Computed values

BaCaTi2O6 [Fm-3m], on the lattice of BaSrTi2O6; DFT-PBEsol; VRH shear modulus G 109.6 GPa; Hill Young's modulus E<sub>H</sub> 271.1 GPa; elastic stiffness c11 314.2 GPa; elastic stiffness c12 100.3 GPa; elastic stiffness c44 111.4 GPa
PtPdAu<sub>2</sub> [P2/m, monoclinic]; PET-MAD-S 1.6 (machine-learned potential); VRH shear modulus G 35.56 GPa; Hill Young's modulus E<sub>H</sub> 99.46 GPa; polycrystalline Poisson's ratio ν (Hill average) 0.398; isotropic aggregate V<sub>P</sub> 3.445 km/s; transverse elastic wave velocity in the polycrystal 1.416 km/s; Debye temperature from elastic constants 188.3 K